First-principles data

With r2SCAN+rVV10, we obtain for the reaction La-O + H2O → La-OH + H-O of one molecule with one La-O bond in amorphous La2Hf2O7 (at one 2.42 Å bond picked for a low transition state, with the attacked La bonded to 6 O, and the leaving O to 1 Hf and 2 La at angles of 104° and 131° to the bond, in the product) (remark: a learned potential made the glass; other bonds change too; the attacked bond doesn't fully break) a Bader atomic charge Q of the attacked lanthanum centre of 2.21 e, a net Bader charge on the departing O of -1.35 e, a partial charge (Bader) on the molecule's O of -1.36 e and a net Bader charge on the transferring H of 0.64 e.